SrLa2Co (R3m) by r²SCAN -> ρ 4.79 g/cm^3, formation energy with respect to competing phases 79 meV per atom, cohesive energy 3.56 eV atom⁻¹, N(EF) 0.73 per eV per atom